1. AsCrF6 (space group R-3): r2SCAN magnetization M 0.4 μB/atom
2. Si2SeS2 (space group Cc): N12 cell volume per atom 28 Å3/atom